Computed values

[HSE] interstitial-type O defect near the interface of an orthorhombic Hf0.5Zr0.5O2(100) layer on non-crystalline SiO2, 3.0 Å into the orthorhombic Hf0.5Zr0.5O2 from interface 2, bonded to 1 Hf + 2 Zr at charge +1, bonded to 1 Hf + 2 Zr at charge -2 (remark: one site in one model; the defect moves or rebonds away from this site; its depth differs with its charge; this method missed its lab check): isotropic O-17 hyperfine coupling of the atom with the most spin (charge state -1) = -62.0 MHz
[RPBE on rescaled r²SCAN geometries] Ti5Si3 (space group P63/mcm), Cl trapped at a vacancy of Si, Cl next to 9 Ti and 2 Si, including the vacancy's formation, Cl taken from Cl2 gas, removed Si referred to the pure element (remark: not checked against measurements): solution energy (without zero-point energy) = 1.90 eV, solution energy (with zero-point energy from r2SCAN) = 1.92 eV
[ωB97X-D3(BJ)] gaseous Mo((CH3)3CN)2ClI: dipole moment = 4.97 D
[HSE] m-ZrO2, complex of Hf on the Zr site and Al on the Zr site, charge 0, spin 1/2, about C1 symmetry, nucleus: Zr with 7 O at 2.05 to 2.32 Å, 2.32 Å from the atom with the most spin (remark: a lower, rearranged state exists): quadrupole coupling eQVzz/h of ⁹¹Zr = -38.5 MHz, field-gradient asymmetry η = 0.46, net spin on the atom (in its Voronoi cell) = -0.011 electrons, net s spin on the atom (in its PAW sphere) = -0.002 electrons, net p spin on the atom (in its PAW sphere) = -0.001 electrons, net d spin on the atom (in its PAW sphere) = -0.008 electrons
[TASK on r²SCAN+rVV10 geometries] 2H-MoTe2 (P63/mmc) with Br on 1.56% of the Te sites (4.1×10²⁰ cm⁻³), bulk layered crystal, periodic array of neutral dopants, at the undoped r2SCAN+rVV10 lattice, site symmetry 3m, no spin-orbit coupling (remark: not checked against measurements; another form is close in energy, and other methods may prefer it): magnetic moment per dopant = 0.73 μB, magnetic moment on Br = 0.01 μB, magnetic moment on Br's neighbors = 0.82 μB
[transition-state theory on r²SCAN+rVV10] α-cristobalite SiO2(101) terminated by 4.9 non-geminal single silanol groups per nm², reaction O-Ni(C5H5)* + H2 → O-NiH* + CpH (co-reactant's ligand exchange; following O-H* + NiCp2 → O-Ni(C5H5)* + CpH; the grafted Ni is bonded to one O of the surface), 1.63 nm² slab cell (remark: this method missed its lab check on barriers; a spin crossing wasn't calculated; the products lie above the transition state): log10 of the rate of crossing the barrier in s⁻¹ (from the gas at 1 Torr, per free site, 100 °C) = -6.9, log10 of the rate of crossing the barrier in s⁻¹ (from the gas at 1 Torr, per free site, 200 °C) = -4.8, log10 of the rate of crossing the barrier in s⁻¹ (from the gas at 1 Torr, per free site, 300 °C) = -3.5, log10 of the rate of crossing the barrier in s⁻¹ (from the gas at 1 Torr, per free site, 400 °C) = -2.5
[harmonic transition-state theory on RPBE//rev-vdW-DF2] the reaction NbCp2* + H* → Nb(Cp)* + CpH* on Si-terminated NbSi2(10-12) (remark: a lower path, on which other bonds change too, may exist; the barrier may be far too high, as the path may not begin at the reactant's lowest pose; the path's real top is probably higher; only an estimate, as no saddle converged): log10 of the backward rate constant in s⁻¹ (300 °C, per site at unit coverages) = -8.8
[RPBE//rev-vdW-DF2] the reaction Ir(CH2CHCH2)(CO)3* → Ir(CH2CHCH2)(CO)2* + CO* on Ir(111) precovered with 3.1 CH2CHCH2 per nm², 1.61 nm² cell (remark: a bond is so stretched that an adsorbate may be little more than its pieces; a ligand is bound by another atom than usual; the reactant is unbound in this method, so this means little): activation barrier from the adsorbed reactant = 0.33 eV
[r²SCAN] amorphous In-Ga-Zn-O (In:Ga:Zn = 5:1:3), O atom (bonded to 2 In and 2 Zn; 3.21 Å from the defect) at interstitial H (charge -1; as a hydroxyl; nearest metals Zn at 2.3 Å, Zn at 2.4 Å, In at 2.5 Å, Zn at 2.7 Å and Ga at 2.8 Å) (remark: such values missed their lab check; a learned potential made the glass; the structure isn't a minimum in HSE06; it may ionize in a larger cell; metals trap two of the electrons, and in HSE06 such forms are almost never as stable as charge +1; includes a lasting rearrangement of the glass): quadrupole coupling C_Q of ¹⁷O = -1.05 MHz, field-gradient asymmetry η = 0.71
[r²SCAN] NiSi (space group Pnma), P in an interstitial position, non-ground-state site, P occupying an Ni site and displacing that Ni, CN 3 Ni / 4 Si, host Ni off lattice sites, d = 0.54 Å to nearest ideal Ni site: Bader charge of P = -1.30 e, Bader volume of P = 16.7 Å³
[HISS] monoclinic HfO2 (space group P21/c), Nb on Hf's site next to Si on Hf's site, net spin 2 μB at charge -1 and 1 μB at charge -2, in a metastable form at charge -1 (remark: may be a broken-symmetry spin state): mass-weighted displacement ΔQ between the charge states (-1/-2) = 1.44 amu^½ Å, largest displacement of an atom between the charge states (-1/-2) = 0.13 Å
[HSE] monoclinic Ga2O3, complex of a Ga vacancy and F on the O site, with the Ga site 4-coordinated by O (⟨d⟩ = 1.84 Å) and the O site 3-coordinated by Ga (⟨d⟩ = 1.91 Å), net spin moment 3 μ_B at q = +1, 2 μ_B at q = 0, q = 0 metastable (remark: the spin is unsure; such energies were too low in their lab check): vertical emission energy if radiative (electron capture at charge +1) = 1.78 eV
[r²SCAN] O vacancy occupied by a single H atom in a-SnO2, charge state +1, H bonded to two Sn atoms (1.96 and 2.01 Å), closest O 2.48 Å away from H (remark: a learned potential made the glass; this method's wavenumbers just missed their lab check): highest harmonic wavenumber of H = 1272 cm-1, Bader charge of H = -0.48 e
[GGA-PBEsol] bare β-Si3N4(0001), band of the N-C stretch of CH3 bonded to N (mixed with the C-C stretch of CH3 bonded to C; the lower in wavenumber of 2 such; one mode per cell) at the reacting site after the step Hf(NEtMe)4 → Hf(NEtMe)3* + NEtMe*, 1.5 nm² cell (remark: not checked against measurements; the product may have lower forms; rough, from few k-points): infrared intensity (per cell, summed over both in-plane directions) = 23 km/mol
[r²SCAN on HSE06 geometries] α-quartz GeO2 (space group P3_121), Hf on the Ge site, charge +1, spin 1/2, about C1 symmetry, nucleus: O with 2 Ge at 1.75 Å, 2.91 Å from the atom with the most spin: quadrupole coupling eQVzz/h of ¹⁷O = -6.80 MHz, net spin on the atom (in its Voronoi cell) = 0.044 electrons
[RPBE//r²SCAN+rVV10] clean germanium (111) surface with a 2×2 array of adatoms, reaction SiHCl3(g) → SiCl3* + H* (dissociative adsorption; SiCl3 goes to the Ge rest atom and H to the Ge adatom) at an adatom and the nearest rest atom (bare Ge and bare Ge), 1.66 nm² slab cell (remark: not checked against measurements): adsorption energy before reaction (negative if bound) = 0.21 eV, reaction energy (from the separated reactants to the product) = 0.78 eV, reaction energy (from the separated reactants to the product, at the best site found) = -0.34 eV